Relaxed structures from a DFT study of an adatom of Ti on free-standing monolayer WS2 (2H) under 2% biaxial compression

They can include metastable forms and reference structures, such as a clean host or a free molecule. Learned potentials proposed many of the starting structures, and made any amorphous part.

A slab (S72TiW36, charge -2, net moment 4 μB), relaxed in r2SCAN+rVV10:
109
Lattice="18.6395 0 0 -9.3197 16.1423 0 0 0 19" pbc="T T F"
S 3.101 1.787 7.141
S 6.206 1.795 7.137
S 9.32 1.798 7.125
S 12.433 1.794 7.136
S 15.531 1.792 7.138
S -1.551 4.464 7.147
S 1.549 4.468 7.147
S 4.658 4.478 7.138
S 7.768 4.481 7.124
S 10.87 4.483 7.119
S 13.981 4.476 7.137
S -3.106 7.172 7.133
S 0.001 7.168 7.134
S 3.106 7.171 7.134
S 6.21 7.175 7.126
S 9.321 7.174 7.127
S 12.425 7.171 7.127
S -4.66 9.867 7.134
S -1.55 9.861 7.127
S 1.55 9.863 7.123
S 4.661 9.866 7.134
S 7.771 9.867 7.138
S 10.866 9.868 7.137
S -6.224 12.564 7.146
S -3.117 12.559 7.133
S 0.002 12.553 7.13
S 3.113 12.557 7.135
S 6.224 12.564 7.147
S 9.32 12.565 7.139
S -4.674 15.25 7.146
S -1.555 15.243 7.133
S 1.554 15.244 7.133
S 4.676 15.253 7.148
S 0.002 1.77 7.173
S -7.788 15.253 7.161
S 7.788 15.252 7.169
W 3.093 0.006 8.74
W 6.216 0.001 8.721
W 9.32 0.003 8.715
W 12.421 0 8.721
W 15.545 0.019 8.739
W 1.564 2.679 8.741
W 4.656 2.687 8.727
W 7.769 2.693 8.715
W 10.87 2.698 8.715
W 13.979 2.689 8.727
W 17.069 2.671 8.74
W -3.107 5.382 8.721
W -0.001 5.374 8.729
W 3.104 5.38 8.722
W 6.221 5.383 8.716
W 9.321 5.377 8.712
W 12.415 5.376 8.715
W -1.552 8.072 8.718
W 1.552 8.077 8.719
W 4.659 8.07 8.717
W 7.764 8.062 8.716
W 10.872 8.066 8.715
W 13.979 8.069 8.715
W -3.1 10.763 8.718
W 0.002 10.757 8.716
W 3.097 10.757 8.719
W 6.215 10.761 8.722
W 9.32 10.768 8.727
W 12.423 10.759 8.721
W -1.556 13.445 8.717
W 1.554 13.449 8.718
W 7.779 13.449 8.742
W -4.667 13.455 8.728
W 4.666 13.455 8.729
W 10.86 13.455 8.741
W -9.315 16.134 8.775
S 3.113 1.794 10.341
S 6.218 1.797 10.305
S 9.32 1.799 10.305
S 12.421 1.796 10.306
S 15.52 1.799 10.345
S -1.56 4.485 10.315
S 1.557 4.489 10.317
S 4.666 4.486 10.305
S 7.772 4.482 10.304
S 10.866 4.484 10.308
S 13.974 4.485 10.306
S -3.108 7.177 10.303
S 0 7.177 10.308
S 3.107 7.177 10.304
S 6.211 7.174 10.306
S 9.321 7.17 10.301
S 12.423 7.17 10.303
S -4.656 9.862 10.302
S -1.549 9.862 10.307
S 1.548 9.865 10.312
S 4.657 9.861 10.304
S 7.767 9.856 10.306
S 10.871 9.857 10.305
S -6.209 12.545 10.316
S 6.208 12.546 10.316
S -3.109 12.555 10.308
S 0.001 12.552 10.304
S 3.105 12.553 10.307
S 9.32 12.551 10.343
S -4.65 15.246 10.315
S -1.549 15.242 10.302
S 1.548 15.243 10.303
S 4.653 15.251 10.314
S 0.004 1.857 10.417
S -7.718 15.211 10.414
S 7.717 15.207 10.417
Ti -0.003 0.003 11.881

A slab (S72TiW36, charge -2, net moment 6 μB), relaxed in r2SCAN+rVV10:
109
Lattice="18.6395 0 0 -9.3197 16.1423 0 0 0 19" pbc="T T F"
S 6.204 1.793 7.142
S 9.32 1.793 7.135
S 12.436 1.794 7.141
S 4.655 4.475 7.141
S 7.763 4.481 7.131
S 10.876 4.482 7.131
S 13.984 4.476 7.141
S -3.106 7.171 7.135
S 0 7.163 7.142
S 3.105 7.17 7.136
S 6.212 7.173 7.135
S 9.32 7.177 7.131
S 12.427 7.174 7.134
S -4.662 9.867 7.135
S -1.555 9.864 7.135
S 1.555 9.863 7.134
S 4.662 9.866 7.136
S 7.771 9.87 7.14
S 10.868 9.871 7.14
S -3.115 12.56 7.142
S 0.001 12.557 7.135
S 3.115 12.56 7.142
S -1.555 15.246 7.136
S 1.557 15.246 7.136
S 0.001 1.767 7.185
S 3.102 1.79 7.154
S 15.539 1.79 7.153
S -1.548 4.465 7.152
S 1.549 4.465 7.151
S -6.226 12.568 7.15
S 6.225 12.567 7.15
S 9.319 12.559 7.153
S -4.677 15.249 7.151
S 4.678 15.25 7.15
S -7.789 15.256 7.186
S 7.789 15.257 7.185
W 9.321 -0.001 8.72
W 12.428 -0.001 8.727
W 4.659 2.688 8.735
W 7.768 2.69 8.72
W 10.873 2.691 8.72
W 13.983 2.69 8.734
W -3.105 5.381 8.727
W 0.001 5.373 8.737
W 3.105 5.38 8.728
W 6.214 5.38 8.72
W 9.32 5.38 8.716
W 12.426 5.381 8.72
W -4.659 8.071 8.72
W -1.554 8.07 8.722
W 1.553 8.07 8.722
W 4.659 8.07 8.72
W 7.767 8.069 8.72
W 10.872 8.069 8.72
W -6.213 10.762 8.727
W -3.108 10.761 8.722
W 0.001 10.761 8.72
W 3.107 10.761 8.722
W 6.212 10.762 8.727
W 9.319 10.761 8.734
W -4.666 13.454 8.737
W -1.553 13.452 8.722
W 1.554 13.453 8.722
W 4.667 13.456 8.736
W -3.107 16.14 8.728
W 0 0 8.79
W 3.104 0.009 8.753
W 15.536 0.01 8.753
W 1.561 2.682 8.753
W 17.08 2.681 8.754
W 7.776 13.447 8.752
W 10.863 13.446 8.752
S 3.117 1.798 10.347
S 6.22 1.796 10.314
S 9.321 1.794 10.304
S 12.422 1.797 10.313
S 15.523 1.798 10.347
S -1.558 4.493 10.328
S 1.557 4.492 10.329
S 4.665 4.487 10.314
S 7.768 4.484 10.305
S 10.873 4.484 10.304
S 13.974 4.488 10.313
S -3.108 7.179 10.311
S 0 7.176 10.31
S 3.108 7.178 10.311
S 6.214 7.173 10.304
S 9.32 7.172 10.304
S 12.425 7.174 10.304
S -4.657 9.861 10.311
S -1.553 9.865 10.307
S 1.553 9.864 10.308
S 4.656 9.861 10.31
S 7.766 9.856 10.313
S 10.873 9.857 10.314
S -6.207 12.546 10.329
S 6.207 12.546 10.328
S 9.319 12.541 10.346
S -3.104 12.554 10.311
S 0.001 12.555 10.308
S 3.105 12.554 10.31
S -4.649 15.243 10.329
S -1.547 15.244 10.311
S 1.55 15.244 10.311
S 4.65 15.244 10.329
S 0 1.875 10.435
S -7.698 15.203 10.431
S 7.697 15.204 10.43
Ti -9.319 16.141 11.869

A slab (S72TiW36, charge -2, net moment 2 μB), relaxed in r2SCAN+rVV10:
109
Lattice="18.6395 0 0 -9.3197 16.1423 0 0 0 19" pbc="T T F"
S -0.004 1.76 7.102
S 3.093 1.788 7.082
S 6.209 1.795 7.072
S 9.318 1.795 7.062
S 12.431 1.799 7.074
S 15.534 1.791 7.062
S -1.554 4.463 7.089
S 1.551 4.466 7.086
S 4.659 4.478 7.076
S 7.767 4.486 7.06
S 10.87 4.485 7.059
S 13.976 4.475 7.073
S -3.104 7.169 7.068
S -0.002 7.165 7.069
S 3.105 7.172 7.07
S 6.214 7.172 7.058
S 9.317 7.17 7.058
S 12.421 7.172 7.066
S -4.663 9.867 7.071
S -1.553 9.866 7.062
S 1.552 9.864 7.06
S 4.66 9.865 7.068
S 7.771 9.868 7.078
S 10.867 9.866 7.073
S -6.229 12.568 7.089
S -3.112 12.556 7.063
S -0.002 12.552 7.059
S 3.113 12.559 7.073
S 6.23 12.564 7.086
S 9.316 12.56 7.075
S -4.677 15.247 7.086
S -1.558 15.246 7.072
S 1.557 15.245 7.068
S -7.79 15.259 7.098
S 4.676 15.255 7.087
S 7.791 15.264 7.109
W 3.089 0.007 8.682
W 6.211 0.004 8.659
W 9.324 0.002 8.652
W 12.423 0.003 8.658
W 15.539 0.038 8.68
W 1.55 2.675 8.682
W 4.661 2.686 8.665
W 7.77 2.694 8.653
W 10.863 2.7 8.653
W 13.99 2.685 8.666
W 17.061 2.656 8.679
W 0.003 5.374 8.667
W 3.109 5.379 8.659
W 6.218 5.388 8.653
W 9.321 5.38 8.65
W 12.414 5.376 8.653
W 15.524 5.38 8.658
W -4.658 8.068 8.652
W -1.551 8.072 8.653
W 1.545 8.077 8.654
W 4.667 8.068 8.652
W 7.765 8.058 8.653
W 10.862 8.065 8.653
W -3.105 10.767 8.653
W 0.003 10.761 8.651
W 3.098 10.758 8.654
W 6.211 10.758 8.659
W 9.325 10.764 8.666
W 12.422 10.756 8.659
W -4.656 13.45 8.667
W -1.556 13.441 8.654
W 1.545 13.448 8.653
W 7.788 13.449 8.682
W 4.672 13.455 8.667
W 10.841 13.46 8.682
W -9.305 16.14 8.728
S 6.221 1.797 10.245
S 9.317 1.795 10.243
S 12.419 1.8 10.244
S -1.565 4.487 10.248
S 4.667 4.487 10.241
S 7.769 4.488 10.243
S 10.867 4.486 10.244
S 13.97 4.485 10.246
S -3.106 7.176 10.239
S -0.003 7.176 10.245
S 3.107 7.179 10.238
S 6.215 7.172 10.248
S 9.317 7.167 10.246
S 12.421 7.172 10.239
S -4.658 9.862 10.237
S -1.552 9.867 10.242
S 1.55 9.866 10.245
S 4.655 9.861 10.24
S 7.766 9.856 10.241
S 10.873 9.855 10.246
S -0.002 12.549 10.245
S 3.103 12.554 10.241
S -1.551 15.244 10.236
S 1.551 15.243 10.239
S 4.65 15.252 10.249
S -0.004 1.835 10.329
S 3.109 1.797 10.279
S 15.522 1.798 10.298
S 1.56 4.494 10.254
S -6.212 12.546 10.25
S -3.101 12.55 10.251
S 6.212 12.542 10.253
S 9.316 12.544 10.288
S -7.723 15.222 10.321
S -4.649 15.243 10.253
S 7.723 15.227 10.338
Ti -9.302 16.136 11.942

A slab (S72TiW36, charge -2, net moment 4 μB), relaxed in HSE06:
109
Lattice="18.5744 0 0 -9.2872 16.0859 0 0 0 19" pbc="T T F"
S 3.09 1.784 7.138
S 6.183 1.79 7.13
S 9.287 1.789 7.116
S 12.392 1.79 7.129
S 15.487 1.782 7.137
S -1.543 4.446 7.143
S 1.546 4.445 7.144
S 4.642 4.46 7.13
S 7.74 4.468 7.114
S 10.835 4.468 7.114
S 13.933 4.459 7.129
S -3.094 7.147 7.123
S 0.001 7.139 7.125
S 3.096 7.146 7.125
S 6.193 7.148 7.117
S 9.287 7.148 7.114
S 12.382 7.148 7.116
S -4.646 9.833 7.123
S -1.546 9.831 7.116
S 1.548 9.83 7.117
S 4.646 9.832 7.125
S 7.747 9.835 7.13
S 10.829 9.835 7.129
S -6.208 12.525 7.143
S -3.104 12.516 7.124
S 0 12.51 7.117
S 3.106 12.516 7.125
S 6.21 12.525 7.144
S 9.287 12.519 7.139
S -4.665 15.201 7.144
S -1.55 15.193 7.124
S 1.551 15.192 7.124
S 4.666 15.2 7.144
S 0.001 1.76 7.163
S -7.765 15.206 7.165
S 7.765 15.206 7.163
W 3.083 0.018 8.735
W 6.193 0.001 8.709
W 9.288 0.002 8.701
W 12.382 0.001 8.709
W 15.494 0.015 8.735
W 1.557 2.661 8.735
W 4.641 2.68 8.717
W 7.744 2.686 8.701
W 10.832 2.685 8.701
W 13.934 2.679 8.716
W 17.019 2.663 8.735
W -3.097 5.362 8.708
W 0.001 5.355 8.718
W 3.098 5.362 8.71
W 6.199 5.362 8.702
W 9.288 5.361 8.697
W 12.377 5.363 8.7
W -4.645 8.042 8.7
W -1.545 8.046 8.702
W 1.546 8.045 8.703
W 4.646 8.041 8.702
W 7.742 8.036 8.702
W 10.833 8.036 8.701
W -6.192 10.722 8.709
W -3.091 10.724 8.702
W 0 10.724 8.7
W 3.092 10.725 8.703
W 6.194 10.721 8.71
W 9.288 10.726 8.717
W -4.65 13.408 8.717
W -1.547 13.401 8.702
W 1.547 13.401 8.703
W 4.65 13.409 8.718
W 7.76 13.408 8.736
W 10.816 13.405 8.735
W -0.002 0.003 8.777
S 3.107 1.794 10.334
S 6.199 1.792 10.288
S 9.288 1.79 10.285
S 12.377 1.792 10.288
S 15.469 1.793 10.333
S -1.554 4.476 10.298
S 1.554 4.474 10.3
S 4.652 4.472 10.289
S 7.745 4.47 10.285
S 10.831 4.47 10.284
S 13.923 4.471 10.287
S 6.195 7.147 10.286
S 9.288 7.143 10.284
S 12.382 7.148 10.285
S -3.096 7.155 10.283
S 0 7.152 10.289
S 3.097 7.154 10.285
S -4.639 9.827 10.283
S -1.545 9.832 10.286
S 1.545 9.831 10.286
S 4.64 9.827 10.284
S 7.741 9.821 10.289
S 10.835 9.821 10.289
S -6.187 12.502 10.299
S -3.093 12.51 10.288
S 0 12.508 10.286
S 3.094 12.51 10.289
S 6.188 12.502 10.3
S 9.288 12.499 10.333
S -4.635 15.194 10.298
S -1.543 15.19 10.283
S 1.543 15.19 10.284
S 4.635 15.194 10.299
S -0.003 1.862 10.417
S -7.678 15.154 10.414
S 7.682 15.158 10.409
Ti 0.005 0.003 11.886

A slab (S72TiW36), relaxed in r2SCAN+rVV10:
109
Lattice="18.6395 0 0 -9.3197 16.1423 0 0 0 19" pbc="T T F"
S -0.018 1.783 6.778
S 15.517 1.793 6.845
S -1.561 4.527 6.819
S -7.733 15.217 6.819
S 7.758 15.231 6.844
S 3.07 1.81 6.866
S 6.203 1.796 6.886
S 9.317 1.798 6.898
S 12.428 1.805 6.893
S 1.55 4.443 6.866
S 4.651 4.478 6.887
S 7.759 4.482 6.898
S 10.866 4.485 6.898
S 13.968 4.487 6.88
S -3.113 7.187 6.879
S 0.005 7.185 6.87
S 3.104 7.164 6.885
S 6.209 7.168 6.898
S 9.314 7.17 6.9
S 12.421 7.176 6.894
S -4.659 9.865 6.89
S -1.549 9.872 6.884
S 1.561 9.869 6.889
S 4.662 9.859 6.897
S 7.765 9.857 6.897
S 10.873 9.859 6.894
S -6.205 12.543 6.88
S 9.318 12.543 6.88
S -3.098 12.555 6.884
S 0.009 12.56 6.891
S 3.116 12.558 6.894
S 6.224 12.55 6.891
S -4.647 15.244 6.871
S -1.545 15.249 6.889
S 4.666 15.249 6.884
S 1.561 15.252 6.894
W 0.051 0.006 8.359
W 15.557 0.013 8.434
W 1.455 2.633 8.437
W -1.523 2.731 8.36
W -0.009 5.37 8.435
W -6.227 16.14 8.435
W 6.21 0.001 8.467
W 9.323 0.003 8.479
W 12.44 0.008 8.475
W 4.633 2.683 8.462
W 7.754 2.688 8.48
W 10.873 2.693 8.482
W 13.99 2.706 8.464
W -3.101 5.382 8.452
W 3.087 5.36 8.461
W 6.2 5.373 8.48
W 9.313 5.378 8.485
W 12.425 5.383 8.477
W -4.659 8.072 8.475
W -1.551 8.073 8.462
W 1.553 8.067 8.466
W 4.652 8.061 8.479
W 7.761 8.066 8.485
W 10.87 8.069 8.482
W -6.211 10.761 8.475
W -3.103 10.764 8.471
W 0.005 10.764 8.472
W 3.111 10.762 8.478
W 6.216 10.759 8.481
W 9.321 10.758 8.477
W -7.763 13.455 8.452
W -4.657 13.452 8.462
W -1.549 13.455 8.472
W 1.562 13.457 8.477
W 4.674 13.458 8.474
W 7.786 13.451 8.463
S 3.03 1.78 10.021
S 15.582 1.81 10.046
S 1.504 4.424 10.02
S -1.523 4.454 10.019
S -3.096 7.166 10.049
S 0 7.156 10.037
S -6.215 12.568 10.049
S -7.778 15.287 10.019
S -4.676 15.254 10.037
S 4.692 15.263 10.044
S 7.805 15.277 10.044
S 6.185 1.79 10.055
S 9.314 1.795 10.064
S 12.441 1.802 10.057
S 4.632 4.467 10.054
S 7.753 4.478 10.067
S 10.873 4.485 10.067
S 13.992 4.496 10.051
S 3.09 7.151 10.055
S 6.202 7.165 10.067
S 9.316 7.172 10.069
S 12.429 7.176 10.063
S -4.655 9.867 10.059
S -1.549 9.861 10.053
S 1.554 9.859 10.056
S 4.658 9.858 10.064
S 7.768 9.864 10.067
S 10.876 9.866 10.063
S -3.107 12.56 10.053
S 0.005 12.557 10.058
S 3.118 12.561 10.06
S 6.228 12.562 10.056
S 9.336 12.559 10.05
S -1.557 15.248 10.057
S 1.565 15.252 10.061
Ti -0.674 1.4 10.61
S 0.486 2.077 12.222

A slab (S72TiW36), relaxed in HSE06:
109
Lattice="18.5744 0 0 -9.2872 16.0859 0 0 0 19" pbc="T T F"
S -0.016 1.778 6.772
S 15.463 1.789 6.834
S -1.556 4.51 6.807
S -7.707 15.163 6.807
S 7.733 15.178 6.833
S 3.058 1.805 6.854
S 6.181 1.791 6.873
S 9.284 1.792 6.884
S 12.386 1.799 6.88
S 1.545 4.425 6.855
S 4.634 4.462 6.876
S 7.731 4.467 6.886
S 10.827 4.469 6.884
S 13.919 4.471 6.867
S 3.094 7.137 6.873
S 6.186 7.142 6.886
S 9.28 7.145 6.886
S -3.102 7.162 6.863
S 0.005 7.161 6.855
S 12.377 7.151 6.878
S -4.643 9.831 6.873
S -1.542 9.838 6.867
S 1.556 9.835 6.874
S 4.646 9.824 6.884
S 7.737 9.822 6.883
S 10.834 9.824 6.878
S -6.183 12.499 6.863
S -3.086 12.512 6.867
S 0.011 12.517 6.875
S 3.107 12.514 6.88
S 6.203 12.507 6.879
S 9.285 12.498 6.866
S -4.63 15.19 6.855
S -1.539 15.197 6.874
S 1.556 15.2 6.88
S 4.652 15.197 6.872
W 0.052 0.004 8.347
W -1.519 2.723 8.348
W 6.189 0.001 8.447
W 15.504 0.015 8.418
W 1.452 2.624 8.422
W 4.616 2.673 8.446
W 13.942 2.698 8.447
W 3.076 5.341 8.446
W -3.092 5.366 8.432
W -0.01 5.353 8.416
W -1.546 8.045 8.44
W 1.548 8.04 8.447
W -3.091 10.726 8.45
W -7.734 13.406 8.432
W -4.64 13.405 8.44
W 7.76 13.404 8.446
W -6.204 16.081 8.416
W 9.291 0.003 8.46
W 12.397 0.009 8.457
W 7.727 2.679 8.462
W 10.835 2.684 8.464
W 6.178 5.354 8.463
W 9.28 5.359 8.467
W 12.381 5.365 8.458
W -4.643 8.045 8.453
W 4.636 8.033 8.462
W 7.734 8.038 8.467
W 10.832 8.041 8.462
W -6.189 10.723 8.453
W 0.005 10.726 8.452
W 3.101 10.725 8.46
W 6.194 10.722 8.464
W 9.289 10.72 8.458
W -1.543 13.408 8.452
W 1.558 13.41 8.458
W 4.659 13.412 8.457
S 3.02 1.769 10
S 6.164 1.783 10.032
S 9.282 1.788 10.042
S 12.398 1.796 10.035
S 15.528 1.805 10.024
S -1.522 4.445 9.996
S 1.495 4.411 9.999
S 4.616 4.452 10.034
S 7.727 4.463 10.045
S 10.835 4.47 10.044
S 13.942 4.482 10.028
S -3.086 7.144 10.023
S -0.002 7.133 10.013
S 3.078 7.127 10.032
S 6.181 7.14 10.045
S 9.284 7.147 10.046
S 12.386 7.152 10.038
S -4.638 9.833 10.032
S -1.544 9.828 10.027
S 1.548 9.825 10.032
S 4.642 9.824 10.041
S 7.741 9.829 10.044
S 10.839 9.831 10.038
S -6.191 12.522 10.023
S -3.096 12.515 10.028
S 0.005 12.513 10.033
S 3.107 12.517 10.037
S 6.207 12.518 10.034
S 9.305 12.513 10.027
S -7.746 15.227 9.996
S -4.658 15.198 10.013
S -1.551 15.194 10.033
S 1.559 15.198 10.038
S 4.676 15.21 10.021
S 7.78 15.224 10.023
Ti -0.664 1.4 10.608
S 0.467 2.06 12.228

A slab (S72TiW36, charge +2, net moment 2 μB), relaxed in HSE06:
109
Lattice="18.5744 0 0 -9.2872 16.0859 0 0 0 19" pbc="T T F"
S 3.093 1.786 7.145
S 6.187 1.788 7.122
S 9.287 1.789 7.11
S 12.387 1.788 7.122
S 15.481 1.786 7.145
S -1.55 4.458 7.138
S 1.549 4.458 7.138
S 4.642 4.464 7.122
S 7.739 4.468 7.109
S 10.836 4.468 7.109
S 13.932 4.464 7.122
S -3.097 7.145 7.114
S 0 7.14 7.119
S 3.097 7.145 7.114
S 6.193 7.148 7.11
S 9.287 7.15 7.109
S 12.382 7.148 7.11
S -4.648 9.831 7.114
S -1.55 9.829 7.11
S 1.55 9.829 7.11
S 4.647 9.831 7.114
S 7.743 9.833 7.122
S 10.832 9.833 7.122
S -6.201 12.515 7.138
S -3.104 12.516 7.119
S 0 12.513 7.11
S 3.104 12.516 7.119
S 6.201 12.515 7.138
S 9.287 12.514 7.145
S -4.652 15.198 7.138
S -1.551 15.195 7.114
S 1.551 15.195 7.114
S 4.652 15.198 7.138
S 0 1.783 7.175
S -7.743 15.194 7.175
S 7.742 15.194 7.175
W 3.112 0.013 8.738
W 6.198 0.002 8.705
W 9.287 0.002 8.693
W 12.376 0.002 8.706
W 15.463 0.013 8.738
W 1.567 2.688 8.738
W 4.651 2.685 8.715
W 7.742 2.683 8.694
W 10.832 2.683 8.694
W 13.923 2.685 8.715
W 17.007 2.688 8.738
W 0 5.362 8.713
W 3.101 5.366 8.706
W 6.195 5.363 8.694
W 9.287 5.362 8.689
W 12.379 5.363 8.694
W 15.473 5.366 8.706
W -1.549 8.043 8.694
W 1.549 8.043 8.694
W 4.645 8.042 8.693
W 7.74 8.039 8.694
W 10.834 8.039 8.694
W 13.929 8.042 8.693
W -3.096 10.723 8.694
W 0 10.724 8.689
W 3.096 10.723 8.694
W 6.19 10.717 8.706
W 9.287 10.715 8.715
W 12.384 10.717 8.706
W -4.644 13.405 8.713
W -1.547 13.406 8.694
W 1.547 13.406 8.694
W 4.644 13.405 8.713
W 7.743 13.384 8.738
W 10.831 13.384 8.738
W 0 0 8.75
S 0 1.841 10.319
S 3.123 1.803 10.317
S 6.209 1.791 10.286
S 9.287 1.789 10.275
S 12.365 1.791 10.286
S 15.452 1.803 10.317
S -1.559 4.497 10.299
S 1.559 4.497 10.299
S 4.656 4.481 10.286
S 7.744 4.471 10.274
S 10.83 4.471 10.274
S 13.919 4.481 10.286
S 6.193 7.148 10.275
S 9.287 7.144 10.274
S 12.382 7.148 10.275
S -3.099 7.159 10.278
S 0 7.161 10.28
S 3.099 7.159 10.278
S -4.637 9.823 10.278
S -1.546 9.831 10.272
S 1.546 9.831 10.272
S 4.637 9.823 10.278
S 7.734 9.813 10.286
S 10.84 9.813 10.286
S -6.172 12.487 10.299
S -3.086 12.505 10.28
S 0 12.508 10.272
S 3.086 12.505 10.28
S 6.172 12.487 10.299
S 9.287 12.48 10.317
S -7.693 15.165 10.319
S -4.613 15.188 10.299
S -1.538 15.19 10.278
S 1.538 15.19 10.278
S 4.613 15.188 10.299
S 7.693 15.165 10.319
Ti 0 0 11.891

A slab (S72TiW36, charge +1, net moment 3 μB), relaxed in HSE06:
109
Lattice="18.5744 0 0 -9.2872 16.0859 0 0 0 19" pbc="T T F"
S 0 1.786 7.08
S 3.098 1.788 7.064
S 6.19 1.788 7.059
S 9.287 1.788 7.054
S 12.385 1.788 7.059
S 15.477 1.788 7.064
S -1.549 4.466 7.064
S 1.549 4.466 7.064
S 4.644 4.466 7.059
S 7.74 4.468 7.054
S 10.835 4.468 7.054
S 13.931 4.466 7.059
S -3.096 7.148 7.055
S 0 7.145 7.058
S 3.096 7.148 7.055
S 6.193 7.149 7.054
S 9.287 7.149 7.054
S 12.382 7.149 7.054
S -4.645 9.83 7.055
S -1.548 9.83 7.054
S 1.549 9.83 7.054
S 4.645 9.83 7.055
S 7.741 9.831 7.059
S 10.834 9.831 7.059
S -6.194 12.512 7.065
S -3.099 12.513 7.058
S 0 12.512 7.054
S 3.099 12.513 7.058
S 6.194 12.512 7.064
S 9.288 12.509 7.064
S -7.74 15.193 7.08
S -4.645 15.194 7.065
S -1.548 15.193 7.055
S 1.549 15.193 7.055
S 4.646 15.194 7.064
S 7.741 15.193 7.08
W 0 0 8.649
W 6.195 0.001 8.64
W 9.287 0.001 8.635
W 12.38 0.001 8.64
W 4.647 2.683 8.645
W 7.741 2.682 8.636
W 10.834 2.682 8.636
W 13.928 2.683 8.645
W -3.098 5.364 8.64
W 0 5.361 8.644
W 3.099 5.364 8.64
W 6.194 5.362 8.636
W 9.287 5.362 8.634
W 12.381 5.362 8.636
W -4.644 8.042 8.635
W -1.548 8.043 8.636
W 1.549 8.043 8.636
W 4.645 8.042 8.635
W 7.74 8.041 8.636
W 10.835 8.041 8.636
W -6.191 10.72 8.64
W -3.096 10.723 8.636
W 0 10.724 8.634
W 3.096 10.723 8.636
W 6.191 10.72 8.64
W 9.287 10.72 8.645
W -4.644 13.405 8.644
W -1.547 13.405 8.636
W 1.548 13.405 8.636
W 4.645 13.405 8.644
W 3.104 0.01 8.651
W 15.471 0.01 8.651
W 1.561 2.683 8.651
W 17.014 2.683 8.651
W 7.745 13.392 8.651
W 10.83 13.392 8.651
S 0 1.814 10.236
S 3.106 1.793 10.234
S 6.199 1.789 10.221
S 9.287 1.788 10.216
S 12.376 1.789 10.221
S 15.469 1.793 10.234
S -1.554 4.48 10.225
S 1.555 4.48 10.225
S 4.649 4.474 10.221
S 7.742 4.469 10.216
S 10.833 4.469 10.216
S 13.926 4.474 10.221
S 6.192 7.149 10.216
S 9.287 7.147 10.216
S 12.383 7.149 10.216
S -3.097 7.153 10.217
S 0 7.154 10.218
S 3.097 7.153 10.217
S -4.641 9.827 10.217
S -1.547 9.831 10.215
S 1.547 9.831 10.215
S 4.641 9.827 10.217
S 7.737 9.823 10.221
S 10.838 9.823 10.221
S -6.184 12.5 10.225
S -3.092 12.509 10.218
S 0 12.51 10.215
S 3.092 12.509 10.218
S 6.185 12.5 10.225
S 9.287 12.5 10.234
S -7.716 15.179 10.236
S -4.63 15.192 10.225
S -1.543 15.191 10.217
S 1.544 15.191 10.217
S 4.63 15.192 10.225
S 7.717 15.179 10.236
Ti 0 0 11.946

A slab (S72TiW36, charge -1, net moment 3 μB), relaxed in HSE06:
109
Lattice="18.5744 0 0 -9.2872 16.0859 0 0 0 19" pbc="T T F"
S -0.001 1.762 7.041
S 3.092 1.785 7.03
S 6.188 1.792 7.03
S 9.287 1.788 7.021
S 12.387 1.792 7.03
S 15.483 1.784 7.029
S -1.545 4.455 7.04
S 1.546 4.454 7.04
S 4.646 4.462 7.03
S 7.741 4.469 7.021
S 10.833 4.469 7.021
S 13.928 4.462 7.03
S -3.095 7.147 7.028
S 0 7.143 7.026
S 3.096 7.147 7.028
S 6.192 7.149 7.021
S 9.287 7.147 7.021
S 12.382 7.149 7.021
S -4.646 9.832 7.028
S -1.547 9.831 7.022
S 1.547 9.83 7.023
S 4.646 9.832 7.028
S 7.746 9.831 7.03
S 10.829 9.831 7.03
S -6.202 12.52 7.041
S -3.101 12.514 7.026
S 0 12.51 7.023
S 3.102 12.514 7.026
S 6.202 12.52 7.04
S 9.287 12.516 7.03
S -7.761 15.204 7.042
S -4.657 15.197 7.041
S -1.55 15.193 7.028
S 1.55 15.193 7.028
S 4.656 15.197 7.04
S 7.761 15.205 7.04
W -0.001 0 8.648
W 3.08 0.013 8.624
W 6.193 0.005 8.61
W 9.287 0.002 8.605
W 12.381 0.005 8.609
W 15.495 0.012 8.624
W 1.55 2.66 8.624
W 4.643 2.681 8.613
W 7.744 2.685 8.606
W 10.831 2.685 8.605
W 13.932 2.68 8.613
W 17.024 2.661 8.624
W 0 5.358 8.615
W 3.101 5.361 8.61
W 6.198 5.363 8.606
W 9.287 5.362 8.604
W 12.377 5.364 8.605
W 15.473 5.36 8.609
W -1.545 8.044 8.606
W 1.545 8.044 8.606
W 4.645 8.042 8.605
W 7.741 8.037 8.606
W 10.834 8.037 8.606
W 13.929 8.042 8.605
W -3.093 10.725 8.606
W 0 10.724 8.605
W 3.093 10.725 8.606
W 6.195 10.719 8.61
W 9.287 10.724 8.613
W 12.379 10.72 8.61
W -4.647 13.407 8.615
W -1.548 13.402 8.606
W 1.548 13.402 8.606
W 4.647 13.407 8.615
W 7.758 13.414 8.624
W 10.816 13.412 8.625
S -0.001 1.807 10.25
S 3.102 1.791 10.22
S 6.196 1.794 10.189
S 9.287 1.789 10.19
S 12.379 1.794 10.189
S 15.474 1.79 10.22
S -1.552 4.472 10.193
S 1.552 4.472 10.193
S 4.651 4.469 10.19
S 7.743 4.47 10.189
S 10.831 4.47 10.188
S 13.923 4.469 10.189
S 6.193 7.148 10.19
S 9.287 7.145 10.188
S 12.382 7.148 10.19
S -3.097 7.151 10.185
S 0 7.15 10.191
S 3.097 7.151 10.186
S -4.643 9.828 10.186
S -1.546 9.831 10.189
S 1.546 9.831 10.188
S 4.643 9.828 10.186
S 7.743 9.823 10.19
S 10.832 9.823 10.19
S -6.19 12.505 10.193
S -3.094 12.51 10.191
S 0 12.509 10.189
S 3.095 12.51 10.191
S 6.19 12.505 10.193
S 9.287 12.505 10.22
S -4.638 15.194 10.193
S -1.546 15.192 10.186
S 1.546 15.192 10.185
S 4.638 15.194 10.193
S -7.722 15.182 10.25
S 7.722 15.183 10.25
Ti 18.572 0 11.979
